Within LAK + Boltzmann transport with a constant relaxation time, InCa₂N (Cmcm) (r2SCAN-optimized geometry with lattice parameters a < c < b) (remark: the same calculation in r2SCAN missed its lab check on Hall coefficients for a constant mean free path; so anisotropic that a polycrystal's value can lie far from the mean; numerically unsure, as it hardly conducts in one direction) is found to have an ordinary weak-field Hall coefficient at 295 K (negative if electron-like) (field along a) of 5.72 ×10⁻¹⁰ m³/C, an ordinary weak-field Hall coefficient at 295 K (negative if electron-like) (field along b) of 4.87 ×10⁻¹⁰ m³/C, an ordinary weak-field Hall coefficient at 295 K (negative if electron-like) (field along c) of 2.38 ×10⁻¹⁰ m³/C and an ordinary weak-field Hall coefficient at 295 K (negative if electron-like) (averaged over directions) of 4.32 ×10⁻¹⁰ m³/C.
Within PBEsol, Mg-doped Σ3 (112)[11̄0] symmetric tilt grain boundary of fcc Cu (areal solute density 1/0.63 nm⁻²) (remark: the same calculation in r2SCAN missed its lab check) is found to have a segregation energy from a substitutional site in bulk Cu (negative if bound) (most stable site) of -0.32 eV.
Within transition-state theory on r²SCAN+rVV10, the reaction Hf(MeCp)2Me(OMe) → Hf(MeCp)2(OMe)* + Me* (Hf(MeCp)2Me(OMe) = methoxo(methyl)bis(methylcyclopentadienyl)hafnium) at a full inhibitor layer of butanethiol (bound by BuSH → C4H9S* + ½ H2; 5.7 per nm²) on clean Ru(0001) (in-plane cell area 1.57 nm², pressure of the gas 10 Pa) (remark: not checked against measurements; a surface atom is drawn up, over an unknown barrier; from a constrained structure, not a true saddle; the inhibitors move aside, over an unknown barrier; with estimated vibrations) is found to have a Arrhenius activation energy of the reaction from the adsorbed state (250 °C) of 6.39 eV, a log10 of the prefactor of the reaction from the adsorbed state in s⁻¹ (250 °C) of 10.4, a log10 of the rate constant of the reaction from the adsorbed state in s⁻¹ (250 °C) of -51.2 and a log10 of the reaction probability per collision (250 °C) of -65.3.
Within LAK on r²SCAN geometries, an O atom (bonded to 1 In and 2 Ga at 1.82 to 2.04 Å) in amorphous In-Ga oxide (In:Ga = 1:2) (defect-free, quenched sample 2) (remark: such values missed their lab check; a learned potential made the glass) is found to have a quadrupole coupling C_Q of ¹⁷O of 5.06 MHz.
Within r²SCAN-D4/SMD//B3LYP-D4 with 12 explicit outer waters, the aqueous-phase complexation reaction WO(C₆H₄O₂)(OH)₂(H₂O) + C₆H₆O₂ ⇌ WO(C₆H₄O₂)(C₆H₅O₂)(OH) + 2 H₂O (ligand, in any protonation state: catecholate) (remark: not checked against measurements, and ωB97M-V/SMD's mean absolute error on binding constants is 1.8 log units) is found to have a log10 of the equilibrium constant at 25 °C of 0.6.
Within harmonic transition-state theory on rev-vdW-DF2, the reaction Ni(CH3CH(CH2)CH3)(tmeda)Cl* + H* → Ni(tmeda)Cl* + CH3CH(CH3)CH3* on Al/Ni-terminated NiAl(110) (tmeda: tetramethylethylenediamine) (remark: this method missed its lab check on barriers; further bonds break past the saddle) is found to have a log10 of the forward rate constant in s⁻¹ (200 °C, per site at unit coverages) of 4.6, a log10 of the forward rate constant in s⁻¹ (300 °C, per site at unit coverages) of 6.2, a log10 of the forward rate constant in s⁻¹ (400 °C, per site at unit coverages) of 7.3 and a log10 of the backward rate constant in s⁻¹ (300 °C, per site at unit coverages) of -7.9.
a V_O+2H complex in a-InGaZnO (In:Ga:Zn = 2:3:1) (per-site values, averaged) was studied in HSE06 (relaxed in HSE06) (remark: a learned potential made the glass; not checked against measurements; in r2SCAN it would probably ionise first at some sites; a larger cell would probably lower r2SCAN's barrier at some sites), where its lowest single-hop barrier (charge 0, from two H on metals to H2) equals 1.43 eV.
an unsupported (111) nanosheet comprising 5 cationic layers of c-ZrO₂ (Fm-3m) (at -3% biaxial strain, bare, held to its symmetry) was studied in one-shot HSE06 on r²SCAN+rVV10 orbitals and geometries (remark: not checked against measurements; keeps its phase only while its symmetry is held), where its surface energy (mean of both faces, relative to the equally strained crystal) equals 0.7 J/m2 and its energy relative to the bulk monoclinic (P21/c) phase without strain equals 405.8 meV per cation.